Calculated properties

When MoWV2S8 (space group P-6m2, #187) (+2% uniaxial strain along [1-100]) is calculated with DFT-HSE06, the net moment is 0.17 μB/atom.